Calculated properties

CH₃N(ads) → CH₃(ads) + N(ads) on Ti₅Si₃(0001) with mixed Si/Ti termination was studied in harmonic transition-state theory on r2SCAN+rVV10//rev-vdW-DF2 (remark: the same calculation in rev-vdW-DF2 missed its lab check on barriers; run without spin, with rev-vdW-DF2's change with spin added; the program warned about an electronic state), where its log10(k_f/s⁻¹) at 200 °C equals -1.3, its log10(k_f/s⁻¹) at 300 °C equals 1.4, its log10(k_f/s⁻¹) at 400 °C equals 3.3 and its log10 of the backward rate constant in site⁻¹ s⁻¹ at 300 °C and unit coverages equals -11.6.
Co(CH₂CHCH₂)(CO)₃(ads) → Co(CO)₃(ads) + CH₂CHCH₂(ads) on mixed-terminated (Co/Si) CoSi(100) was studied in harmonic transition-state theory on r2SCAN+rVV10//rev-vdW-DF2 (remark: the same calculation in rev-vdW-DF2 missed its lab check on barriers; the energy of spin polarization is rev-vdW-DF2's; the slab's lower magnetic state isn't used), where its log10(k_f/s⁻¹) at 200 °C equals -0.2, its log10(k_f/s⁻¹) at 300 °C equals 2.2 and its log10(k_f/s⁻¹) at 400 °C equals 4.0.
Within harmonic transition-state theory on optB88-vdW//rev-vdW-DF2, the reaction Mo(N(CH3)2)4* → Mo(N(CH3)2)3* + N(CH3)2* on Mo(110) precovered with 4.6 O per nm² (slab area 1.75 × 10⁻¹⁴ cm² per cell) (remark: the same calculation in rev-vdW-DF2 missed its lab check on clean surfaces' barriers; the barrier may be too high, as the path starts above the reactants' lowest state; the saddle has no imaginary mode on a rigid slab; may be too fast, as any rise to the separated fragments isn't counted) is found to have a log10(k_f/s⁻¹) at 200 °C of 8.8, a log10(k_f/s⁻¹) at 300 °C of 9.5, a log10(k_f/s⁻¹) at 400 °C of 9.9 and a base-10 logarithm of the reaction probability per incident gas molecule at 300 °C, if not blocked by the layer of 0.0.
Within harmonic transition-state theory on r2SCAN+rVV10//rev-vdW-DF2, surface decomposition of CCCC(CF)O* to CCCC(C)O* + F* on the Al termination of θ-CuAl₂(001) (remark: the same calculation in rev-vdW-DF2 missed its lab check on barriers; the surface itself rearranges) is found to have a log10(k_f/s⁻¹) at 200 °C of 12.7, a log10(k_f/s⁻¹) at 300 °C of 12.8, a log10(k_f/s⁻¹) at 400 °C of 12.9 and a log10 of the backward rate constant in site⁻¹ s⁻¹ at 300 °C and unit coverages of -5.4.
Within harmonic transition-state theory on rev-vdW-DF2, the reaction COH* → CO* + H* on Ru/Si-terminated CsCl-type RuSi(110) (remark: this method missed its lab check on barriers) is found to have a log10(k_f/s⁻¹) at 200 °C of 6.8, a log10(k_f/s⁻¹) at 300 °C of 7.9, a log10(k_f/s⁻¹) at 400 °C of 8.7 and a log10 of the backward rate constant in site⁻¹ s⁻¹ at 300 °C and unit coverages of -4.9.
Within harmonic transition-state theory on r2SCAN+rVV10//rev-vdW-DF2, the surface reaction BHN(C(CH₃)(NCH₃))(CH₃)(ads) → BN(C(CH₃)(NCH₃))(CH₃)(ads) + H(ads) on Ir(111) (remark: the same calculation in rev-vdW-DF2 missed its lab check on barriers) is found to have a log10(k_f/s⁻¹) at 200 °C of 13.0, a log10(k_f/s⁻¹) at 300 °C of 13.1, a log10(k_f/s⁻¹) at 400 °C of 13.1 and a log10 of the backward rate constant in site⁻¹ s⁻¹ at 300 °C and unit coverages of 6.8.
CH₃I* → CH₃* + I* on Ru(0001) was studied in harmonic transition-state theory on r2SCAN+rVV10//rev-vdW-DF2 (remark: the same calculation in rev-vdW-DF2 missed its lab check on barriers), where its log10(k_f/s⁻¹) at 200 °C equals 9.4, its log10(k_f/s⁻¹) at 300 °C equals 9.9, its log10(k_f/s⁻¹) at 400 °C equals 10.2, its log10 of the backward rate constant in site⁻¹ s⁻¹ at 300 °C and unit coverages equals -8.6 and its reactive sticking coefficient at 300 °C (log10) equals 0.0.
Within harmonic transition-state theory on r2SCAN+rVV10//rev-vdW-DF2, dissociation of adsorbed AlClF into AlCl* and F* on Al-terminated Al₃Ti(110) (remark: the same calculation in rev-vdW-DF2 missed its lab check on barriers) is found to have a log10(k_f/s⁻¹) at 200 °C of 6.0, a log10(k_f/s⁻¹) at 300 °C of 7.2, a log10(k_f/s⁻¹) at 400 °C of 8.1 and a log10 of the backward rate constant in site⁻¹ s⁻¹ at 300 °C and unit coverages of 11.4.
the reaction CHNH* → HCN* + H* on Hf/N-terminated HfN(100) was studied in harmonic transition-state theory on r2SCAN+rVV10//rev-vdW-DF2 (remark: the same calculation in rev-vdW-DF2 missed its lab check on barriers; the program warned about an electronic state), where its log10(k_f/s⁻¹) at 200 °C equals 0.8, its log10(k_f/s⁻¹) at 300 °C equals 3.0, its log10(k_f/s⁻¹) at 400 °C equals 4.5 and its log10 of the backward rate constant in site⁻¹ s⁻¹ at 300 °C and unit coverages equals -0.1.
Within harmonic transition-state theory on rev-vdW-DF2, Al(CH₃O)I₂* → AlI₂* + CH₃O* on Al-terminated Al₃Ta(110) (remark: this method missed its lab check on barriers; a stray imaginary mode, so a lower structure may lie near) is found to have a log10(k_f/s⁻¹) at 200 °C of 3.6, a log10(k_f/s⁻¹) at 300 °C of 5.3, a log10(k_f/s⁻¹) at 400 °C of 6.5, a log10 of the backward rate constant in site⁻¹ s⁻¹ at 300 °C and unit coverages of 11.1 and a reactive sticking coefficient at 300 °C (log10) of 0.0.
Within harmonic transition-state theory on optB88-vdW//rev-vdW-DF2, dissociation of adsorbed CH₃C(CH₂)CH₃ into CH₃C(CH₂)CH₂* and H* on Si-terminated t-MoSi₂(112) (tetragonal) (remark: the same calculation in rev-vdW-DF2 missed its lab check on barriers) is found to have a log10(k_f/s⁻¹) at 200 °C of 7.6, a log10(k_f/s⁻¹) at 300 °C of 8.7, a log10(k_f/s⁻¹) at 400 °C of 9.5, a log10 of the backward rate constant in site⁻¹ s⁻¹ at 300 °C and unit coverages of 6.2 and a reactive sticking coefficient at 300 °C (log10) of -0.1.
the reaction Ni(EtCp)2* → Ni(EtCp)* + (EtCp)* on Si-terminated NiSi2(111) was studied in harmonic transition-state theory on r2SCAN+rVV10//rev-vdW-DF2 (remark: the same calculation in rev-vdW-DF2 missed its lab check on barriers; the path may rise further; only an estimate, as no saddle converged), where its log10(k_f/s⁻¹) at 200 °C equals 5.2, its log10(k_f/s⁻¹) at 300 °C equals 6.7, its log10(k_f/s⁻¹) at 400 °C equals 7.7, its log10 of the backward rate constant in site⁻¹ s⁻¹ at 300 °C and unit coverages equals -10.1 and its reactive sticking coefficient at 300 °C (log10) equals -1.3.
the reaction Mo(NH)Br* → Mo(NH)* + Br* on Mo/N-terminated β-Mo2N(001) was studied in harmonic transition-state theory on r2SCAN+rVV10//rev-vdW-DF2 (remark: the same calculation in rev-vdW-DF2 missed its lab check on barriers; the saddle has no imaginary mode on a rigid slab; the program warned about an electronic state), where its log10(k_f/s⁻¹) at 200 °C equals 4.3, its log10(k_f/s⁻¹) at 300 °C equals 5.8 and its log10(k_f/s⁻¹) at 400 °C equals 6.9.
Within harmonic transition-state theory on r2SCAN+rVV10//rev-vdW-DF2, the reaction Rh(CH2CHCHCH2)(Cp)* + O* → Rh(CH2CHCHCH)(Cp)* + OH* on Rh(111) (remark: the same calculation in rev-vdW-DF2 missed its lab check on barriers; the slab's lower magnetic state isn't used) is found to have a log10 of the forward reaction rate per site in s⁻¹ at unit coverages and 200 °C of -2.6, a log10 of the forward reaction rate per site in s⁻¹ at unit coverages and 300 °C of 0.1, a log10 of the forward reaction rate per site in s⁻¹ at unit coverages and 400 °C of 2.0 and a log10 of the backward rate constant in site⁻¹ s⁻¹ at 300 °C and unit coverages of -3.9.
the surface reaction CCCHCHCHCHCHO(ads) + O(ads) → CCCHCHCHCHCO(ads) + OH(ads) on Cu(111) was studied in harmonic transition-state theory on rev-vdW-DF2 (remark: this method missed its lab check on barriers), where its log10 of the forward reaction rate per site in s⁻¹ at unit coverages and 200 °C equals 1.8, its log10 of the forward reaction rate per site in s⁻¹ at unit coverages and 300 °C equals 3.9, its log10 of the forward reaction rate per site in s⁻¹ at unit coverages and 400 °C equals 5.3 and its log10 of the backward rate constant in site⁻¹ s⁻¹ at 300 °C and unit coverages equals 2.8.
Within harmonic transition-state theory on optB88-vdW//rev-vdW-DF2, COOH* → COH* + O* on W(110) (remark: the same calculation in rev-vdW-DF2 missed its lab check on barriers) is found to have a log10(k_f/s⁻¹) at 200 °C of 11.3, a log10(k_f/s⁻¹) at 300 °C of 11.6, a log10(k_f/s⁻¹) at 400 °C of 11.9 and a log10 of the backward rate constant in site⁻¹ s⁻¹ at 300 °C and unit coverages of -3.6.
the dissociation of adsorbed AlCl into adsorbed Al and adsorbed Cl on Al/Sc-terminated Al₃Sc(111) was studied in harmonic transition-state theory on r2SCAN+rVV10//rev-vdW-DF2 (remark: the same calculation in rev-vdW-DF2 missed its lab check on barriers), where its log10(k_f/s⁻¹) at 200 °C equals 8.0, its log10(k_f/s⁻¹) at 300 °C equals 8.8, its log10(k_f/s⁻¹) at 400 °C equals 9.3, its log10 of the backward rate constant in site⁻¹ s⁻¹ at 300 °C and unit coverages equals 8.9 and its reactive sticking coefficient at 300 °C (log10) equals 0.0.
the step Co(CH₃N(CH₂)CH₂CH₂N(CH₃)CH₃)* → Co* + CH₃N(CH₂)CH₂CH₂N(CH₃)CH₃* on the Al/Co-terminated CoAl(110) surface was studied in harmonic transition-state theory on rev-vdW-DF2 (remark: this method missed its lab check on barriers; the program warned about an electronic state; DFT didn't follow the whole path; the saddle is mainly another motion than the bond's breaking), where its log10(k_f/s⁻¹) at 200 °C equals -1.9, its log10(k_f/s⁻¹) at 300 °C equals 0.8, its log10(k_f/s⁻¹) at 400 °C equals 2.8 and its log10 of the backward rate constant in site⁻¹ s⁻¹ at 300 °C and unit coverages equals 3.3.
the reaction CH* → C* + H* on Si-terminated TiSi(210) (axes b < c < a) was studied in harmonic transition-state theory on RPBE//rev-vdW-DF2, where its log10(k_f/s⁻¹) at 200 °C equals -2.1, its log10(k_f/s⁻¹) at 300 °C equals 0.6 and its log10(k_f/s⁻¹) at 400 °C equals 2.4.
Within harmonic transition-state theory on optB88-vdW//rev-vdW-DF2, dissociation of adsorbed SiH₂Br₂ into SiH₂Br* and Br* on Si-terminated Mo₃Si(110) (remark: the same calculation in rev-vdW-DF2 missed its lab check on barriers; it probably has a faster way to split) is found to have a log10(k_f/s⁻¹) at 200 °C of 10.1, a log10(k_f/s⁻¹) at 300 °C of 10.5, a log10(k_f/s⁻¹) at 400 °C of 10.8, a log10 of the backward rate constant in site⁻¹ s⁻¹ at 300 °C and unit coverages of 8.7 and a reactive sticking coefficient at 300 °C (log10) of 0.0.
dissociation of adsorbed WOF₂ into WF₂* and O* on Si-terminated t-WSi₂(112) (tetragonal) was studied in harmonic transition-state theory on rev-vdW-DF2 (remark: this method missed its lab check on barriers), where its log10(k_f/s⁻¹) at 200 °C equals 4.7, its log10(k_f/s⁻¹) at 300 °C equals 6.2, its log10(k_f/s⁻¹) at 400 °C equals 7.2 and its reactive sticking coefficient at 300 °C (log10) equals 0.0.
Ta(CH₃OH)(CH₃O)N* → Ta(CH₃O)N* + CH₃OH* on the N-terminated ε-TaN(101̄1) surface was studied in harmonic transition-state theory on optB88-vdW//rev-vdW-DF2 (remark: the same calculation in rev-vdW-DF2 missed its lab check on barriers; the barrier may be far too high, as the path may not begin at the reactant's lowest pose), where its log10(k_f/s⁻¹) at 200 °C equals 6.7, its log10(k_f/s⁻¹) at 300 °C equals 8.1, its log10(k_f/s⁻¹) at 400 °C equals 9.0 and its log10 of the backward rate constant in site⁻¹ s⁻¹ at 300 °C and unit coverages equals 6.0.
Within harmonic transition-state theory on optB88-vdW//rev-vdW-DF2, cyclo[CH(SiI₃)CHCHCHCH]* ⟶ (Cp)* + SiI₃* on NiSi(111) with mixed Ni/Si termination (remark: the same calculation in rev-vdW-DF2 missed its lab check on barriers) is found to have a log10(k_f/s⁻¹) at 200 °C of 6.8, a log10(k_f/s⁻¹) at 300 °C of 7.9, a log10(k_f/s⁻¹) at 400 °C of 8.7, a log10 of the backward rate constant in site⁻¹ s⁻¹ at 300 °C and unit coverages of -2.0 and a reactive sticking coefficient at 300 °C (log10) of 0.0.
Within harmonic transition-state theory on rev-vdW-DF2, the dissociation of cyclo[C(CH₂CH₃)(SiI)CHCHCHCH]* into cyclo[C(CH₂CH₃)(Si)CHCHCHCH]* and I* on the Si-terminated IrSi(011) surface (axes b < a < c) (remark: this method missed its lab check on barriers; the saddle has no imaginary mode on a rigid slab) is found to have a log10(k_f/s⁻¹) at 200 °C of 10.3, a log10(k_f/s⁻¹) at 300 °C of 10.6, a log10(k_f/s⁻¹) at 400 °C of 10.9 and a log10 of the backward rate constant in site⁻¹ s⁻¹ at 300 °C and unit coverages of 11.7.